DFT results

When CdHg3Mg4S2Se6 (Cm) (-2% uniaxial strain along [010]) is calculated with N12-SX, the computed lowest direct band-gap energy E_dir is 1.140 eV. We ran LDA on lithium yttrium bromide (LiYBr4) (#10) (remark: doubtful) and found that its hole effective mass (harmonic mean over directions) is 1.761 m₀. We ran PBEsol on the Ta-Ru-Co-Al compound TaRuCoAl (#47) and found that its computed energy gap is 0.00 eV. When neptunium rhodium germanide (NpRh2Ge2) (#139) is calculated with r²SCAN (remark: doubtful: it includes the strain energy of another functional's geometry), the formation enthalpy is -0.78 eV per atom. We ran PBEsol on sodium iron bromide (Na2FeBr4) (#65) (spins 120° spiral) (remark: doubtful) and found that its energy relative to the FM-initialized state is 30.32 meV per Fe atom. We ran BLYP on the Fe-Pt-Zn compound FePt2Zn (#123) (+2.4% biaxial strain in the (001) plane, other dimensions held) and found that its density of states within about 0.2 eV of the Fermi energy is 0.475 states/eV per atom, its Fermi-surface average of v_F is 5.386 10⁵ m/s, its spin polarization near the Fermi level is -47.92 % and its maximum atom-resolved spin moment is 3.072 μB. When Ga2Li2SiS6 (#9) is calculated with MACE-MPA-0+D3(BJ) (machine-learned potential), the atomic volume is 20.0 Å³ per atom. We ran HSE06 on titanium nitride (Ti3N4) (#62) and found that its computed energy gap is 0.94 eV. In the lab, Ti3N4 (phase not stated) shows an optical gap of 0.93 eV. We ran PBEsol on YbI2 (Pnnm) and found that its 50th-percentile optical transition energy is 6.499 eV. When SbGaSe2Te (#8) is calculated with r2SCAN+D3(BJ), the computed lowest direct band-gap energy E_dir is 0.477 eV. We ran PBEsol on iron cobalt silicide (FeCoSi) (#194) and found that its formation enthalpy is -0.44 eV per atom. When SO3 (#14) is calculated with SCAN, the 50th-percentile optical transition energy is 11.47 eV.